a slab model of the orthorhombic Pca21 Hf0.5Zr0.5O2 (001) surface (free-standing, 6 cation layers) (polar axis c, Hf and Zr in alternate planes, with 2 × (O added as a peroxide) on each face per 26 Å² cell, faces named by its polarization as cut) was studied in r2SCAN+rVV10 (remark: not checked against measurements; the film left that phase as it relaxed, and what it became depends on the search), where its E_vac(P+ face) − E_vac(P− face) equals 0.02 eV.